{"formula": "monoclinic Be₂Sn₂As₃P", "sg": "C2", "case": "(31-1) facet", "xc": "r²SCAN+rVV10", "E_surf [J m⁻²]": 1.1}
{"formula": "orthorhombic FeIrO₄", "sg": "Cmmm", "xc": "DFT-r2SCAN", "modulus of rigidity [GPa]": 92, "Young's modulus of elasticity [GPa]": 242}
{"formula": "hexagonal Zr₃N", "sg": "P6₃22", "xc": "DFT-r2SCAN", "mean atomic volume [A^3/atom]": 18}
{"formula": "monoclinic Ti₂VO₄", "sg": "C2/c", "case": "temperature: 300", "xc": "r²SCAN+U", "four-phonon scattering fraction for heat-carrying modes at room temperature from the Boltzmann transport equation with r2SCAN+U [%]": 5.0, "phonon mean free path at 50% cumulative lattice thermal conductivity at room temperature (BTE, r2SCAN+U) [nm]": 45.7}
{"formula": "monoclinic K₃GdI₆", "sg": "P2₁/c", "xc": "a symmetry test for piezoelectricity", "highest thin-film figure of merit for energy harvesting (e31,f²/ε) [GPa]": 0.0, "hydrostatic piezoelectric strain constant [pC/N]": 0.0, "maximum shear-mode piezoelectric charge coefficient [pC/N]": 0.0, "k²_max (thickness-shear mode) [%]": 0.0}
{"formula": "ZnAlAsS", "sg": "I212121", "case": "bands: hse06, direction: fastest, kelvin: 300, field: 100, length: 50", "xc": "ensemble Monte Carlo (on r²SCAN's valleys corrected by HSE06)", "average electron velocity over the first 50 nm at 100 kV/cm [10⁷ cm/s]": 1.80, "μe along the field (Monte Carlo) [cm² V⁻¹ s⁻¹]": 400}
{"formula": "monoclinic Cu₂ZrSeS₂", "sg": "C2/m", "xc": "HSE06, on the structure from r²SCAN, of the electrons alone, at long wavelengths", "Δn (HSE06)": 0.371, "refractive index n (HSE06)": 2.795}
{"formula": "9R-BaGeO₃", "xc": "DFT-HSE06", "calculated Eg^dir [eV]": 3.97, "calculated density [g/cc]": 6.59, "formation energy ΔEcp relative to the most competing phases [meV per atom]": 137, "experiment": "BaGeO3 (hexagonal): density = 4.73 g/cm³"}